Calculated properties

At the ωB97X-D3(BJ) level, the transition state of the gas-phase reaction Si(CH3)2(N(CH3)2)2 + Si(OH)(OSiH3)3 → Si(OH)(CH3)2(N(CH3)2) + Si(OSiH3)3(N(CH3)2) (singlet path; second reactant: a molecular model of a lone silanol; surface modeled: silica) shows a length of the Si-N bond being cleaved of 2.02 Å, a Mayer bond index of the breaking Si···N bond of 0.62, a length of the Si-O bond being cleaved of 1.84 Å, a Mayer bond index of the breaking Si···O bond of 0.70, a forming Si–O bond length of 1.90 Å and a Mayer bond index for the forming Si-O bond of 0.60.

According to HSE, C_{O} in α-Al2O3 (R-3c) (charge +3, spin 1/2, about C1 symmetry, nucleus: O with 1 C at 1.41 Å and 3 Al at 1.89 to 2.19 Å, 1.41 Å from the atom with the most spin) has an oxygen-17 hyperfine interaction tensor eigenvalue closest to zero of 4.99 MHz, a ¹⁷O HFC principal value Aii (second largest in magnitude) of 6.48 MHz, a ¹⁷O A-tensor eigenvalue of largest magnitude of -39.0 MHz and a core-polarization contribution to the ¹⁷O isotropic hyperfine coupling constant of 10.3 MHz.

At the HSE06 (partly with r2SCAN force constants) + T-matrix and Boltzmann transport level, Sb on B's site in zinc-blende BP (F-43m) (charge +2, no free-carrier scattering) (remark: the same calculation in r2SCAN missed its lab check on dopants that give free carriers; from a small supercell, whose images affect the defect strongly) shows a lattice thermal conductivity at 300 K for a defect concentration of 1 × 10¹⁷ cm⁻³ of 527 W/mK, a lattice component of the thermal conductivity at 300 K with 1 × 10¹⁸ defects per cm³ of 482 W/mK, a phonon contribution to the thermal conductivity at 300 K with 1 × 10¹⁹ defects per cm³ of 348 W/mK, a lattice thermal conductivity at 300 K for a defect concentration of 1 × 10²⁰ cm⁻³ of 148 W/mK and a kL (300 K, defect conc. 1e21 cm⁻³) of 42.3 W/mK.

At the ωB97M-V/SMD//B3LYP-D4 level, the third transition state in the aqueous oxidation of the Si-H bond of Si(SiH3)(OH)2-H (a cluster model of silicon) by peracetic acid (3 further explicit waters, etchant at 1 mol/L, multistep oxidation; at this point: H-O forms, Si-H breaks, O-O breaks and 3 H transfers) shows a Wiberg bond index of the Si–H bond to the leaving group of 0.57, an IAO net charge q(Si) of the central atom of 1.30 e and a leaving H atom charge (IAO) of -0.18 e.

At the HSE06-D3(BJ)//r2SCAN+rVV10 with a CCSD(T) cluster correction level, the reaction Br* + H* → HBr(g) (recombinative desorption) at two bonded surface atoms (Ge-Br and Sn-H) on H-covered Ge(110) surface, apart from the reacting sites (surface supercell of 1.36 nm²) (remark: r2SCAN+rVV10 missed its lab check on barriers) shows an activation energy Ea of 1.91 eV, a reverse reaction barrier relative to the adsorbed product state of 0.36 eV and an overall energy barrier including desorption (largest rise from any state to a later one) of 1.91 eV.

According to harmonic transition-state theory on rev-vdW-DF2, the reaction Ni(acac)2* → Ni(CH3C(O)CHC(CH2)O)(acac)* + H* on Ni/Si-terminated NiSi(111) precovered with 2.6 Si per nm² (1.54 nm² cell, acac: acetylacetonate) (remark: this method missed its lab check on clean surfaces' barriers; may be too fast, as any rise to the separated fragments isn't counted) has a log10 of the rate constant of the forward reaction in s⁻¹ at 200 °C of 0.9, a log10 of the rate constant of the forward reaction in s⁻¹ at 300 °C of 2.9, a log10 of the rate constant of the forward reaction in s⁻¹ at 400 °C of 4.3 and a log10 of the reactive uptake coefficient per gas-surface collision at T = 300 °C of -2.0.

At the r2SCAN on HSE06 geometries level, the C_{N}-C_{N} associate in sinoite (Si2N2O) (charge +1, spin 1/2, about C1 symmetry, nucleus: Si with 1 O at 1.59 Å, 1 N at 1.70 Å and 2 C at 1.82 to 1.84 Å, 1.82 Å from the atom with the most spin) (remark: this charge is never the stable one; the isotropic part lacks core polarization) shows a ²⁹Si a_iso of 16.1 MHz and an anisotropic HF interaction constant b for ²⁹Si (defined by A∥ = a + 2b) of -1.57 MHz.

At the ωB97M-V/C-PCM//B3LYP-D4 level, the oxidation of the Si-Si bond in the silicon cluster model SiH2(OH)-SiH2SiH3 by H2O2 in aqueous solution (with 3 extra water molecules treated explicitly, 1 mol L⁻¹ etchant, oxidation via a multistep mechanism) (remark: this method missed its lab check) shows a Gibbs free energy barrier at 25 °C (largest rise from the reactants or any preceding minimum) of 107.9 kJ mol⁻¹ and a per-bond log10 TST rate (rate in s⁻¹) for 1 M etchant at T = 25 °C of -6.1.

According to GGA-PBEsol, perovskite-phase SrTiO3 with Ba occupying 4 of the Sr sites in 8 formula units (one quasi-random cell, (001) film at +2% biaxial strain, space group Ama2, pseudocubic axes a ≤ b, single domain at 0 K and fixed strain) (remark: the same calculation in r2SCAN+rVV10 missed its lab check; for one orientation of the dopants; the cell is polar, so this may be a frozen ferroelectric's response; omits the quantum motion that keeps real SrTiO3 non-polar) has a smallest principal component of the static permittivity tensor of 30.4, a principal static dielectric constant ε2 (ε1 ≤ ε2 ≤ ε3) of 57.9 and a largest principal static dielectric constant of 112.

According to PBE0-D3(BJ), the gas-phase reaction Si(OMe)3(OEt) → SiH(OMe)3 + MeCHO (remark: not checked against measurements) has an enthalpy of reaction at 298 K of 185.7 kJ mol⁻¹ and a ΔS of reaction at T = 298 K and p = 1 bar of 184 J/(mol K).

According to LC-ωPBE-D3(BJ)/SMD//B3LYP-D4, the reaction of HF with Ga(OH)2(H2O)–NHGa(OH)2(H2O) (model compound for GaN) that cleaves the Ga–N linkage in aqueous solution (3 additional explicit H₂O, etchant at 1 mol L⁻¹, path starting with binding of the new group at the metal center) (remark: this method missed its lab check; the change with temperature is unreliable; the metal has fewer neighbors than in many solids, so may react far more easily than its film; the metal may hold too few waters; ωB97M-V's barriers on metals are below measured ones; forms with a further bridge, which can be much lower, were left out) has a per-bond log10 TST rate (rate in s⁻¹) for 1 M etchant at T = 80 °C of 5.1.

At the ωB97X-D3(BJ) level, the entrance-channel complex of the gas-phase RhCl(PF3)2 + SiH4 → Rh(SiH3)(PF3)2 + HCl silylation (spin multiplicity 1) shows a relative entropy at 298 K and 1 bar (vs. separated reactants) of -138.5 J/(mol K), a Rh–H bond length (additional bond between the reactants) of 1.63 Å, a Mayer bond order of the additional Rh–H bond between the two reactants of 0.57 and a total Hirshfeld charge of the reactant 1 fragment of 0.03 e.

At the HSE level, H_i near the interface of Si0.5Ge0.5 pseudomorphically grown on Si(001) (depth 7.4 Å in Si0.5Ge0.5 from interface 1, 1 Ge + 1 Si neighbours for q = +1, 1 Si for q = -1) (remark: one site in one model; this method missed its lab check) shows an isotropic 73Ge hyperfine splitting constant of the atom bearing the most spin density, in the 0 charge state of -86.6 MHz.

At the GGA-PBEsol level, (Al, Ta) co-doped rutile TiO2 with 1 Al and 1 Ta on Ti sites in 8 formula units (energetically preferred among sampled configurations, (110) thin film coherent with SnO2, P1 structure, axes a ≤ b of the rutile parent cell) (remark: the same calculation in r2SCAN+rVV10 missed its lab check; functionals give different space groups; for one orientation of the dopants; the cell is polar, so this may be a frozen ferroelectric's response; r2SCAN+rVV10 missed a lab check of how strain shifts anatase's soft mode; undoped rutile TiO2 comes out much too soft) shows a polar soft-mode frequency ωSM along a of 23 cm⁻¹, a wavenumber of the soft transverse optical phonon polarised along b of 23 cm⁻¹, a frequency of the c-polarised soft phonon of 23 cm⁻¹, a relative weight of the soft mode in the phonon part of the permittivity (E ∥ a) of 0.11, a soft-mode dielectric strength normalised to the sum over all polar phonons (E ∥ b) of 0.11 and a proportion of the ionic dielectric response along c arising from the soft phonon of 0.11.

According to rev-vdW-DF2, an ordered monolayer of the phosphonic acid C4H11O3P (R-PO(OH)2 → RPO3H* + ½ H2, R = butyl) on clean Au(111) single-crystal surface (grafting density 3.92 molecules/nm², 2 per simulation cell) (remark: not checked against measurements; without the herringbone reconstruction) has an average reaction energy per adsorbate (uncoated surface and gas as reference, negative = favourable) of -0.66 eV, a reaction energy per unit area relative to the uncoated surface and gas-phase molecules (negative = favorable) of -2.6 eV/nm² and a Φ_bare of 5.49 eV.

At the r²SCAN level, B2 PdBe (remark: the lattice has imaginary phonons at 295 K in one or more functionals) shows a lattice parameter a of 2.8129 Å. Measurements on it find a = 2.819 Å (cubic).